Simulation summary

| Formula | Space group | System | Functional | Remark | Result |
|---|---|---|---|---|---|
| Pd4SrB | Pnma | at the r2SCAN equilibrium geometry, lattice constants ordered b < a < c | PBEsol | - | ρλ along the a axis at constant λ 15.6 ×10⁻¹⁶ Ω m²; (ρ₀λ)_b, constant mean free path 27.9 ×10⁻¹⁶ Ω m²; ρ₀λ product along c (constant mean free path approximation) 40.5 ×10⁻¹⁶ Ω m²; resistivity-mean free path product ρλ in the constant-λ approximation (from the orientationally averaged conductivity) 24.1 ×10⁻¹⁶ Ω m² |
| Zn4NaSb3 | P6_3/mmc | r2SCAN lattice parameters and atomic positions | LAK | its Fermi surface is small, so slight doping could change this greatly; it has a gap, or nearly one, in some functional, so may be no metal | ρλ along the a axis at constant λ 363 ×10⁻¹⁶ Ω m²; ρ₀λ product along c (constant mean free path approximation) 1660 ×10⁻¹⁶ Ω m²; resistivity-mean free path product ρλ in the constant-λ approximation (from the orientationally averaged conductivity) 491 ×10⁻¹⁶ Ω m² |
| C40 tantalum disilicide | - | r2SCAN lattice parameters and atomic positions | PBEsol | - | ρλ along the a axis at constant λ 19.4 ×10⁻¹⁶ Ω m²; ρ₀λ product along c (constant mean free path approximation) 20.1 ×10⁻¹⁶ Ω m²; resistivity-mean free path product ρλ in the constant-λ approximation (from the orientationally averaged conductivity) 19.6 ×10⁻¹⁶ Ω m² |
| Ag2LiGe | Fm-3m | - | HSE06 | not checked against measurements | resistivity–mean free path product, constant-λ approximation 11.7 ×10⁻¹⁶ Ω m² |
| Al3Ir | P63/mmc | - | RPBE | not checked against measurements; the lattice has imaginary phonons at 295 K in one or more functionals | ρλ along the a axis at constant λ 31.3 ×10⁻¹⁶ Ω m²; ρ₀λ product along c (constant mean free path approximation) 17.2 ×10⁻¹⁶ Ω m²; orientation-averaged ρ₀λ figure of merit in the constant-mean-free-path approximation 24.6 ×10⁻¹⁶ Ω m² |
| AlAuCa | Pnma | at the r2SCAN equilibrium geometry, lattice constants ordered b < a < c | r²SCAN + spin-orbit coupling | - | ρλ along the a axis at constant λ 29.9 ×10⁻¹⁶ Ω m²; (ρ₀λ)_b, constant mean free path 16.8 ×10⁻¹⁶ Ω m²; ρ₀λ product along c (constant mean free path approximation) 21.5 ×10⁻¹⁶ Ω m²; resistivity-mean free path product ρλ in the constant-λ approximation (from the orientationally averaged conductivity) 21.5 ×10⁻¹⁶ Ω m² |
| Ta2LaLi2O7 | I4/mmm | r2SCAN lattice parameters and atomic positions | r²SCAN + spin-orbit coupling | - | ρλ along the a axis at constant λ 26.3 ×10⁻¹⁶ Ω m²; ρ₀λ product along c (constant mean free path approximation) 34400 ×10⁻¹⁶ Ω m²; resistivity-mean free path product ρλ in the constant-λ approximation (from the orientationally averaged conductivity) 39.5 ×10⁻¹⁶ Ω m² |
| Ti5Ge3 | P6_3/mcm | r2SCAN lattice parameters and atomic positions | HSE06 | - | ρλ along the a axis at constant λ 30.1 ×10⁻¹⁶ Ω m²; ρ₀λ product along c (constant mean free path approximation) 18.9 ×10⁻¹⁶ Ω m²; resistivity-mean free path product ρλ in the constant-λ approximation (from the orientationally averaged conductivity) 25.2 ×10⁻¹⁶ Ω m² |
| PtLa | Cmcm | - | RPBE | not checked against measurements | ρλ along the a axis at constant λ 12.1 ×10⁻¹⁶ Ω m²; (ρ₀λ)_b, constant mean free path 17.0 ×10⁻¹⁶ Ω m²; ρ₀λ product along c (constant mean free path approximation) 8.96 ×10⁻¹⁶ Ω m²; orientation-averaged ρ₀λ figure of merit in the constant-mean-free-path approximation 11.8 ×10⁻¹⁶ Ω m² |
| Pt2HgSe3 | P-3m1 | r2SCAN lattice parameters and atomic positions | PBEsol | - | ρλ along the a axis at constant λ 58.4 ×10⁻¹⁶ Ω m²; ρ₀λ product along c (constant mean free path approximation) 117 ×10⁻¹⁶ Ω m²; resistivity-mean free path product ρλ in the constant-λ approximation (from the orientationally averaged conductivity) 70.0 ×10⁻¹⁶ Ω m² |
| AgAuCd2 | Fm-3m | r2SCAN structure | LAK | the lattice has imaginary phonons at 295 K in one or more functionals | resistivity–mean free path product, constant-λ approximation 9.72 ×10⁻¹⁶ Ω m² |
| Ga6La | P4/nbm | r2SCAN lattice parameters and atomic positions | LAK | - | ρλ along the a axis at constant λ 24.5 ×10⁻¹⁶ Ω m²; ρ₀λ product along c (constant mean free path approximation) 71.8 ×10⁻¹⁶ Ω m²; resistivity-mean free path product ρλ in the constant-λ approximation (from the orientationally averaged conductivity) 31.4 ×10⁻¹⁶ Ω m² |
| SrCu2Ga | R-3m | - | PBEsol | not checked against measurements | ρλ along the a axis at constant λ 9.09 ×10⁻¹⁶ Ω m²; ρ₀λ product along c (constant mean free path approximation) 34.3 ×10⁻¹⁶ Ω m²; orientation-averaged ρ₀λ figure of merit in the constant-mean-free-path approximation 12.0 ×10⁻¹⁶ Ω m² |
| LaRu2Ge2 | I4/mmm | r2SCAN structure | r²SCAN + spin-orbit coupling | - | ρλ along the a axis at constant λ 26.8 ×10⁻¹⁶ Ω m²; ρ₀λ product along c (constant mean free path approximation) 10.7 ×10⁻¹⁶ Ω m²; resistivity-mean free path product ρλ in the constant-λ approximation (from the orientationally averaged conductivity) 17.8 ×10⁻¹⁶ Ω m² |
| Al4Ca | I4/mmm | - | r²SCAN + spin-orbit coupling | not checked against measurements | ρλ along the a axis at constant λ 15.6 ×10⁻¹⁶ Ω m²; ρ₀λ product along c (constant mean free path approximation) 37.2 ×10⁻¹⁶ Ω m²; orientation-averaged ρ₀λ figure of merit in the constant-mean-free-path approximation 19.3 ×10⁻¹⁶ Ω m² |
| SnNi2Zr2 | P4_2/mnm | r2SCAN lattice parameters and atomic positions | PBEsol | - | ρλ along the a axis at constant λ 27.8 ×10⁻¹⁶ Ω m²; ρ₀λ product along c (constant mean free path approximation) 17.2 ×10⁻¹⁶ Ω m²; resistivity-mean free path product ρλ in the constant-λ approximation (from the orientationally averaged conductivity) 23.1 ×10⁻¹⁶ Ω m² |